Simulation summary

Formula & Case & Method & Remark & Result \\
\hline
SiHCH$_3$* → CH$_3$* + SiH* reaction on nickel-terminated δ-Ni$_2$Si(100) (axes b < a < c) & - & harmonic transition-state theory on RPBE//rev-vdW-DF2 & - & log10 of the forward rate constant in s⁻¹ (200 °C) 1.5; log10 of the forward rate constant in s⁻¹ (300 °C) 3.4; log10 of the forward rate constant in s⁻¹ (400 °C) 4.8; log10 of the backward rate constant in s⁻¹ (300 °C, per site at unit coverages) 8.5 \\
the reaction Ir(CO)3* → Ir(CO)2* + CO* on Ir(211) & - & harmonic transition-state theory on RPBE//rev-vdW-DF2 & - & log10 of the forward rate constant in s⁻¹ (200 °C) 12.5; log10 of the forward rate constant in s⁻¹ (300 °C) 12.6; log10 of the forward rate constant in s⁻¹ (400 °C) 12.7; log10 of the backward rate constant in s⁻¹ (300 °C, per site at unit coverages) 4.4 \\
BH$_2$Cl* → BH$_2$* + Cl* on W(110) & - & harmonic transition-state theory on RPBE//rev-vdW-DF2 & - & log10 of the forward rate constant in s⁻¹ (200 °C) 11.4; log10 of the forward rate constant in s⁻¹ (300 °C) 11.7; log10 of the forward rate constant in s⁻¹ (400 °C) 11.9; log10 of the backward rate constant in s⁻¹ (300 °C, per site at unit coverages) 4.4; log10 of the reaction probability per collision from the gas (300 °C) 0.0 \\
H atom transfer from adsorbed CH$_2$CH to the Al-terminated θ-CuAl$_2$(001) surface, leaving C$_2$H$_2$* & - & harmonic transition-state theory on r2SCAN+rVV10//rev-vdW-DF2 & the same calculation in rev-vdW-DF2 missed its lab check on barriers & log10 of the forward rate constant in s⁻¹ (200 °C) 0.5; log10 of the forward rate constant in s⁻¹ (300 °C) 2.7; log10 of the forward rate constant in s⁻¹ (400 °C) 4.3; log10 of the backward rate constant in s⁻¹ (300 °C, per site at unit coverages) 8.9 \\
loss of one H atom from adsorbed CHCHCHC to the N/Ti-terminated TiN(100) surface, leaving CCHCHC* and H* & - & harmonic transition-state theory on rev-vdW-DF2 & this method missed its lab check on barriers & log10 of the forward rate constant in s⁻¹ (200 °C) -1.2; log10 of the forward rate constant in s⁻¹ (300 °C) 1.1; log10 of the forward rate constant in s⁻¹ (400 °C) 2.8; log10 of the backward rate constant in s⁻¹ (300 °C, per site at unit coverages) 9.6 \\
reaction Ru(PhEt)(chd)* + O* → Ru(chd)* + cyclo[C(CH2CH3)CH(O)CHCHCHCH]* on Ru(10-15) & PhEt: ethylbenzene, chd: 1,3-cyclohexadiene & harmonic transition-state theory on rev-vdW-DF2 & this method missed its lab check on barriers; a bond is so stretched that an adsorbate may be little more than its pieces; the saddle is only one stage's, and another may be higher; the barrier may be far too high, as the path may not begin at the reactant's lowest pose; the path may not begin at the reactant's pose; DFT didn't follow the whole path & log10 of the forward rate constant in s⁻¹ (200 °C, per site at unit coverages) -15.2; log10 of the forward rate constant in s⁻¹ (300 °C, per site at unit coverages) -10.3; log10 of the forward rate constant in s⁻¹ (400 °C, per site at unit coverages) -6.8 \\
formation of Al(CH$_3$CH(CH$_2$)CH$_3$)3F* and TiF$_3$* from Al(CH$_3$CH(CH$_2$)CH$_3$)3* and TiF$_4$* on the Al termination of Al$_3$Ti(110) & - & harmonic transition-state theory on r2SCAN+rVV10//rev-vdW-DF2 & the same calculation in rev-vdW-DF2 missed its lab check on barriers; may include the slab's own magnetism; the saddle is only one stage's, and another may be higher; DFT didn't follow the whole path & log10 of the forward rate constant in s⁻¹ (200 °C, per site at unit coverages) -1.8; log10 of the forward rate constant in s⁻¹ (300 °C, per site at unit coverages) 0.8; log10 of the forward rate constant in s⁻¹ (400 °C, per site at unit coverages) 2.7; log10 of the backward rate constant in s⁻¹ (300 °C, per site at unit coverages) 2.0 \\
the reaction BHCl2* → BHCl* + Cl* on Mo(111) & - & harmonic transition-state theory on RPBE//rev-vdW-DF2 & a reactant or product has no intact minimum; further bonds break past the saddle & log10 of the forward rate constant in s⁻¹ (200 °C) 12.2; log10 of the forward rate constant in s⁻¹ (300 °C) 12.4; log10 of the forward rate constant in s⁻¹ (400 °C) 12.5; log10 of the reaction probability per collision from the gas (300 °C) 0.0 \\